{"formula": "TaPd₆Zn", "sg": "P4/mmm", "xc": "hybrid DFT (HSE06)", "computed Eg [eV]": 0.00}
{"formula": "InAlN2", "sg": "P3m1", "case": "at 2 GPa", "xc": "hybrid DFT (HSE06)", "computed Eg [eV]": 2.14, "experimental value": "Al0.5In0.5N (alloy, wurtzite, P63mc): optical gap 2.56 eV (film, sputtered on sapphire, degenerate n-type 10^20-10^21 cm-3, Burstein-Moss shifted)"}